Calculated properties

amorphous Se64Si36 / r2SCAN with HSE06's shift (remark: a learned potential made the glass) / refractive index (1550 nm): 2.095
amorphous Se55Ge45 / r2SCAN with HSE06's shift (remark: a learned potential made the glass) / refractive index (1550 nm): 3.099
amorphous Ge32Se28Te21S19 / r2SCAN with HSE06's shift (remark: a learned potential made the glass) / refractive index (1550 nm): 2.821
amorphous Ge36Te31Se17Sb16 / r2SCAN with HSE06's shift (remark: a learned potential made the glass) / refractive index (1550 nm): 4.621
amorphous Ge34Se30Te26As10 / r2SCAN with HSE06's shift (remark: a learned potential made the glass) / refractive index (1550 nm): 3.470
amorphous Ge50Si17Se33 / r2SCAN with HSE06's shift (remark: a learned potential made the glass) / refractive index (1550 nm): 3.804
amorphous Te55Si32Ge13 / r2SCAN with HSE06's shift (remark: a learned potential made the glass) / refractive index (1550 nm): 3.425
amorphous S51Ge23As20In6 / r2SCAN with HSE06's shift (remark: a learned potential made the glass) / refractive index (1550 nm): 2.636
amorphous Se51Si49 / r2SCAN with HSE06's shift (remark: a learned potential made the glass) / refractive index (1550 nm): 2.487
amorphous Se39Sb34Ge27 / r2SCAN with HSE06's shift (remark: a learned potential made the glass) / refractive index (1550 nm): 4.359
amorphous Te33Ge31Se23In13 / r2SCAN with HSE06's shift (remark: a learned potential made the glass) / refractive index (1550 nm): 3.833
amorphous Se57Ge38In5 / r2SCAN with HSE06's shift (remark: a learned potential made the glass) / refractive index (1550 nm): 3.035